- amorphous In-Ga-Zn oxide (In:Ga:Zn = 1:2:1), O atom (bonded to 1 In, 1 Ga and 1 Zn; 2.83 Å from the defect) at an O vacancy holding two H (charge 0; as two H on metals; the missing O was bonded to 1 In, 2 Ga and 1 Zn; nearest metals Ga at 1.8 Å, Ga at 2.1 Å, In at 2.1 Å, Zn at 2.6 Å and Zn at 3.6 Å): LAK on r2SCAN geometries (remark: such values missed their lab check; a learned potential made the glass) nuclear quadrupole coupling constant C_Q of ¹⁷O 4.54 MHz
- O(2×2)/Ru(0001) surface with hcp-site O at 1/4 ML coverage, C atom (in C2H5Zn; bonded to 2 H, C and Zn) of the adsorbed product of the step ZnEt2 → ZnEt* + Et*, areal coverage of 0.99 per square nanometer: PBEsol ΔSCF on r2SCAN+rVV10 geometries (remark: not checked against measurements; the product may have lower forms) core-level C 1s binding-energy shift (relative to C bonded to 2 H, C and Zn in gaseous ZnEt2, after adding the adsorbate-free surface's work function) -0.99 eV
- displacement of one H2O from [Mn(HO2)2(H2O)4] by HO2⁻ to yield [Mn(HO2)3(H2O)3]⁻ in water, ligand, in any protonation state: peroxide: ωB97M-V/SMD//B3LYP-D4 with 12 explicit outer waters (remark: this method missed its lab check; the method's mean absolute error on like measurements is 1.8 log units) log₁₀ K_bind (25 °C) 1.3, ΔG° of reaction at 25 °C -7.6 kJ mol⁻¹
- rutile TiO2 supercell (16 formula units) containing 1 oxygen vacancy and 1 Ba substituting for Ti, lowest-energy config. found, stress = 0, SG P1, ideal rutile axes, a ≤ b: LDA (remark: the same calculation in r2SCAN+rVV10 missed its lab check; the rutile cell is partly reconstructed; the rutile cell can't hold a distortion that may lower it; the cell is polar, so this may be a frozen ferroelectric's response; undoped rutile TiO2 comes out much too soft) polar soft-mode frequency ω_SM along a 163 cm⁻¹, frequency of the b-polarised soft phonon 174 cm⁻¹, ω_soft (E ∥ c) 208 cm⁻¹, fraction of the a-axis ionic permittivity due to the soft mode 0.11, relative contribution of the soft mode to the lattice dielectric constant along b 0.08, c-axis soft-mode contribution normalized to the c-axis ionic dielectric constant 0.19
- gaseous Sb(SiMe3)⁻, doublet, anion of: (trimethylsilyl)antimony: ωB97X-D3(BJ) Sb–Si distance 2.486 angstrom
- amorphous SiO2 with 4.1 OH per nm², reaction [C2H3O2]* + HfCl4 → Cl* + [C2H3O2]HfCl3 at a full inhibitor layer of acetic acid (bound by AcOH + OH* → C2H3O2* + H2O; 3.4 per nm²), 1.45 nm² cell, gas at 10 Pa: transition-state theory on r2SCAN+rVV10 (remark: not checked against measurements; an unconfirmed saddle; one patch of a glass that a learned potential made; the slab has a lower form; with estimated vibrations) log10 of the attempt frequency for reaction from the adsorbed state in s⁻¹ at 250 °C 13.1, decadic logarithm of the rate coefficient in s⁻¹ for reaction out of the adsorbed state at 250 °C 1.1
- gas-phase RhCl3 + CH3 → RhCl2 + CH3Cl abstraction transition state, quartet path: ωB97X-D3(BJ) magnitude of the imaginary wavenumber 449 cm⁻¹, d(Rh–C) of the additional bond between the reactants 2.35 angstrom, Mayer bond order of the extra rhodium–carbon bond connecting the two reactant fragments 0.50, q_Hirshfeld (first reactant fragment) -0.20 e, excess of spin-up over spin-down electrons on the first reactant's atoms 3.06
- gas-phase dissociation SnMe3(OAc)⁻ (rearranged) → SnMe3 + OAc⁻: ωB97M-V//ωB97X-D3(BJ) (remark: not checked against measurements; the ion is at best metastable) fragmentation energy at 0 K 0.92 eV
- gaseous SnCl3(NSi2H6), name: trichloro(disilylamido)tin: ωB97X-D3(BJ) net atomic charge of tin in the Hirshfeld scheme 0.61 e, charge on each chlorine atom by Hirshfeld partitioning -0.15 e, Hirshfeld charge on the disilylamido ligand -0.17 e
- gas-phase silylation Ru(CH3)Cp(CO)2 + SiH4 → Ru(SiH3)(CH3)(CO)2 + CpH: ωB97X-D3(BJ) entropy of activation at 298 K with respect to the free reactants (singlet channel, 1 bar standard state) -133.8 J/(mol K), change in zero-point energy on going from the free reactants to the singlet transition state -0.5 kJ mol⁻¹
- Nb(OEt)5 adsorbed on bare Cu(111), non-dissociative adsorption, θ = 0.67 nm⁻²: vdW-DF2 (remark: the same calculation in r2SCAN+rVV10 missed its lab check; counts from the monomer, though the vapour can be largely dimers) adsorption energy E_ads (negative = exothermic) -0.77 eV
- hydroxylated monoclinic HfO2(-111), with 2.3 terminal OH and 2.3 bridging OH per nm², surface O atom (bonded to 3 Hf, and to Mo of the adsorbate; 1.2 Å below the adsorbate-free surface's top heavy atom) beside the adsorbed product of the step O-MoF5* + H2O → O-MoF4(OH)* + HF (earlier: MoF6 binds at O-H and loses F as HF), coverage 0.76 per nm²: r2SCAN on r2SCAN+rVV10 geometries (remark: the product may have lower forms) ground-state QTAIM charge of O -1.22 e, atoms-in-molecules (AIM) charge on O with the core vacancy present and its charge counted -0.79 e
- the reaction Rh(C2H4)2(Cp)* + O* → Rh(C2H4)2* + cyclo[CH(O)CHCHCHCH]* on Rh(111): harmonic transition-state theory on optB88-vdW//rev-vdW-DF2 (remark: the same calculation in rev-vdW-DF2 missed its lab check on barriers; the barrier may be too low, as DFT didn't follow the whole path; a lower minimum lies just before the saddle; only an estimate, as no saddle converged) base-10 logarithm of the per-site forward rate constant in s⁻¹ at 200 °C and unit coverages 6.4, base-10 logarithm of the per-site forward rate constant in s⁻¹ at 300 °C and unit coverages 7.6, base-10 logarithm of the per-site forward rate constant in s⁻¹ at 400 °C and unit coverages 8.4
- bare Mo(110), reaction MoO2Cl2 → MoO2Cl* + Cl* at a full inhibitor layer of 1-hexyne (bound by BuCCH → C6H9* + ½ H2; 5.9 per nm²), less one molecule per cell,, 1.54 nm² cell, gas at 10 Pa: transition-state theory on r2SCAN+rVV10 (remark: not checked against measurements; from a constrained structure, not a true saddle; the rate leaves out the wait in a deeper state, so may be far too fast; the top may be a constrained point on the way into the layer; with estimated vibrations) log10(net TOF / s⁻¹) at 250 °C, without competing reactions -1.0, log10(net TOF / s⁻¹) at 400 °C, without competing reactions -0.9, log10(net TOF / s⁻¹) at 550 °C, without competing reactions -0.8
- gas-phase ion-pair formation e⁻ + GeH(vinyl) → Ge(vinyl)⁺ + H⁻ + e⁻: r2SCAN-D4//ωB97X-D3(BJ) (remark: not checked against measurements) 0 K thermochemical limit for the reaction 9.12 eV
- the reaction SiBr4* → SiBr3* + Br* on Si-terminated Mo3Si(110): harmonic transition-state theory on RPBE//rev-vdW-DF2 (remark: DFT didn't follow the whole path; the reactant is unbound in this method, so this means little) log10(k_f/s⁻¹) at 200 °C 10.5, log10(k_f/s⁻¹) at 300 °C 10.9, log10(k_f/s⁻¹) at 400 °C 11.1
- TiSi2 (space group Fddd), free-standing 0.64 nm thick (001) film, with a the shortest axis and c the longest, 3 atomic layers, with 5.1 Cl atoms/nm² adsorbed in an ordered layer on the top face: r²SCAN (remark: not checked against measurements) adsorption energy per Cl atom relative to ½ Cl2 (negative = bound, no ZPE) -2.70 eV
- GaN (space group P63mc), wurtzite structure, in shear on (0001) along [2-1-10], other stresses relaxed: HSE06 on r2SCAN geometries (remark: the same calculation in r2SCAN missed its lab check) ideal shear strength τ_max (estimated at the strain where the r2SCAN stress peaks) 20.0 GPa
- a-InGaZnO4 (low density, 5.53 g/cc), O atom (bonded to 4 In at 2.08 to 2.34 Å), melt-quench model no. 1, without defects: HSE06 on r2SCAN geometries (remark: such values missed their lab check; a learned potential made the glass) nuclear quadrupole coupling constant C_Q of ¹⁷O 2.58 MHz
- SrTiO3 in the amorphous state, reaction Sr-O + H2O → Sr-OH + H-O of one molecule with one Sr-O bond, at one 2.41 Å bond picked for a low product, with the attacked Sr bonded to 7 O, and the leaving O to 1 Ti and 3 Sr at angles of 98°, 112° and 116° to the bond: r2SCAN+rVV10 (remark: a learned potential made the glass; other bonds change too; the attacked bond doesn't fully break) ΔZPE‡ relative to the separated gas molecule and glass host 0.02 eV, ZPVE contribution to the reaction energy ΔE_r (w.r.t. the gas-phase reactant and guest-free glass) 0.10 eV
- brookite TiO2 with 2 substitutional Sc_Ti and 1 V_O in 8 formula units, minimum-energy configuration among those examined, no residual stress, sp. gr. P-1: r2SCAN+rVV10 (remark: not checked against measurements; the brookite cell's phonons weren't tested) average Ti bond length 1.881 angstrom, effective co-ordination number of titanium 4.7, average Sc bond length 2.097 angstrom, effective co-ordination number of scandium 5.9
- m-ZrO2 (space group P21/c) with substitutional Al at 6.25% and Ce at 3.12% of cation sites plus charge-compensating vacancies at 1.56% of O sites, no applied stress, one SQS realization with cell contents Zr29Al2CeO63: HSE ⟨ε^S⟩, static relative permittivity 20.0, lowest principal clamped static permittivity ε^S 17.4, middle eigenvalue of the static dielectric tensor at fixed strain 21.2, maximum principal static dielectric constant, strain-clamped 21.4
- OH⁻ formation from SiO(OH)2 by gas-phase DEA with loss of neutral SiO(OH): CCSD(T)//ωB97X-D3(BJ) (remark: not checked against measurements) 0 K thermochemical limit for the reaction 3.66 eV
- perovskite modification of LaScO3, (111)-oriented single-domain P21/c film, misfit strain u_m = -2%, pseudocubic axes ordered a ≤ b ≤ c, 0 K, fixed-strain boundary conditions: r2SCAN+rVV10 with PBEsol's Born charges and ε∞ (remark: not checked against measurements) min. principal dielectric constant (static) 25.5, principal static dielectric constant ε_2 (ε_1 ≤ ε_2 ≤ ε_3) 28.0, static dielectric constant ε_s (largest principal component) 28.3
- Si(100)-(2×1) passivated with one H per dimer atom (two per dimer), etch step (*Si)2(*SiH)SiF + HF(g) + NH3(g) → (*Si)2SiF2 + *SiH2 + NH3(g) (HF breaking the Si-Si dimer bond, with NH3 as the proton's relay), cell area 1.18 nm²: r2SCAN+rVV10 (remark: this method missed its lab check on barriers; a higher saddle may lie on the way; the saddle covers only a later part of the step) activation barrier relative to the adsorbed state 0.44 eV, transition-state energy relative to the separated reactants -0.58 eV
- β-Si3N4 (space group P63/m), Cr on Si's site: DD-RSH-CAM nearest-neighbour Cr–N distance, charge state +1 1.78 angstrom, off-centre displacement of the Cr atom at charge +1 0.04 angstrom, nearest-neighbour Cr–N distance, charge state 0 1.79 angstrom, off-centre displacement of the Cr atom at charge 0 0.06 angstrom, nearest-neighbour Cr–N distance, charge state -1 1.89 angstrom, off-centre displacement of the Cr atom at charge -1 0.11 angstrom
- CoSi (space group P213, no. 198), (110) slab, outer planes as cut: Si/CoSi/Co/Co at depths of 0.0/0.6/1.2/1.5 Å: RPBE//rev-vdW-DF2 (remark: not checked against measurements) WF 4.88 eV [observed: CoSi (P213): work function 4.87 eV (polycrystal)]
- SZn (space group F-43m, no. 216), shear displacement of 1/6[11-2] across the (111) slip plane, glide set, 2% biaxial compressive strain in the slip plane: r²SCAN slip vector magnitude 2.157 angstrom
- CCHCHCHC(C)O* + O* → CCHCHCC(C)O* + OH* step on the (211) surface of Ir: r2SCAN+rVV10//rev-vdW-DF2 (remark: not checked against measurements) reaction energy for separately adsorbed reactants and products 0.08 eV
- h-BN (space group P63/mmc), Cr on B's site: r2SCAN+rVV10 (remark: this charge state isn't settled) Bader charge on Cr for defect charge state q = -1 1.42 e, Bader charge on Cr for defect charge state q = -2 1.29 e
- the gas-phase oxidative addition Pt(CH3)2 + HI → PtH(CH3)2I: CCSD(T)//ωB97X-D3(BJ) (remark: the same calculation in ωB97M-V missed its lab check on transition metals' reaction enthalpies) enthalpy change from reactants to products at 298 K -135.5 kJ mol⁻¹
- N on O's site in amorphous In-Ga oxide (In:Ga = 2:1), at an O site originally bonded to Ga at 1.92 Å, Ga at 1.94 Å, In at 2.06 Å: HSE06 (relaxed in HSE06) (remark: a learned potential made the glass; not checked against measurements, and a related check on crystals missed; one site in one model; the glass itself moved as HSE06 relaxed it) V_O filling energy per ½N2 (charge 0 vacant, -1 occupied, ε_F at the CBM, negative if energy is released) 1.26 eV, V_O filling energy per ½N2 (charge +2 vacant, -1 occupied, ε_F at the CBM, negative if energy is released) 2.15 eV